Simulation summary

We ran r2SCAN on ordered Zr0.5Ti0.5TaNb2Ge2 [Pmm2] (on the lattice of ZrTiTa2V4Ge4) and found that its computed VBM–CBM gap is 0.00 eV.
When In6AlSb7 [R3m] (+1% uniaxial strain along [0001]) is calculated with r2SCAN, the lattice parameter a is 4.590 Å, the unit cell dimension c is 79.58 Å, the D_calc is 5.380 g cm⁻³, the average nearest-neighbour interatomic distance is 2.804 Å, the minimum first-shell distance around In is 2.828 Å and the longest In–neighbour distance in the first coordination sphere is 2.862 Å.
We ran HSE06 on ScPbIO6 [P312] (on the lattice of GaPbIO6) and found that its computed VBM–CBM gap is 3.65 eV.
We ran rev-vdW-DF2 on K4NiO4 [C2/m] (spins ferromagnetic) and found that its density of states within about 0.4 eV of the Fermi energy is 0.665 states/eV per atom, its spin polarisation of the electronic states near the Fermi level is -80.51 % and its maximum atom-resolved spin moment is 0.812 μB.
When Ti2PdAg [Fm-3m] is calculated with r2SCAN, the mean atomic volume is 16.7 Å3/atom.
We ran DD-PBE0 on Na2CaHfTe4 [P2/m] (+2% biaxial strain in the (010) plane, other dimensions held) and found that its computed VBM–CBM gap is 0.97 eV.
When Rb2Li2RhO4 [C2/m] (on the lattice of K2Li2RhO4) is calculated with PBEsol+DMFT, the maximum dynamically screened moment of a d shell in the paramagnetic state is 0.717 μB and the maximum equal-time d-shell moment is 1.404 μB.
We ran r²SCAN+D3(BJ)-ATM on V3Se [I-42m] and found that its formation energy per atom is -0.33 eV/atom.